We ran PBEsol+U on a neutral O_i center in ZrMoAl6 (P4/mmm, No. 123) (32-atom supercell) and found that its average DOS within approximately ±0.4 eV of the Fermi level is 0.268 states/eV per atom.

We ran GAM on Y2FeZnC (P4/mmm, No. 123) and found that its average DOS within approximately ±0.4 eV of the Fermi level is 0.540 states/eV per atom.

When TiRu3Al2 (P4/mmm, No. 123) is calculated with MVS, the average DOS within approximately ±0.4 eV of the Fermi level is 0.610 states/eV per atom.

We ran DFT (r2SCAN) on Mn substituting for Cu (site 3 of 3) in Pt6Cu5Al (C2/m) (1 in 15) and found that its average DOS within approximately ±0.4 eV of the Fermi level is 0.516 states/eV per atom, its electron spin polarization in an energy window around EF is 2.71 %, its net μ_spin per cell is 4.497 Bohr magnetons and its highest spin moment of any atom is 3.975 Bohr magnetons.

We ran hybrid DFT (HSE06) on an Ag_Ru center in rutile RuO2 (1/8 substitution) and found that its average DOS within approximately ±0.4 eV of the Fermi level is 0.310 states/eV per atom.

When Ga2Al2N3P (R3m, No. 160) is calculated with HSE12s, the average DOS within approximately ±0.4 eV of the Fermi level is 0.061 states/eV per atom.

We ran r2SCAN+SOC on Y2Zn2Pb (P4/mbm, No. 127) and found that its average DOS within approximately ±0.4 eV of the Fermi level is 0.475 states/eV per atom.

When a neutral C_i center in ScTi2InC (P4/mmm, No. 123) (30-atom supercell) is calculated with DFT (LDA), the average DOS within approximately ±0.4 eV of the Fermi level is 0.611 states/eV per atom.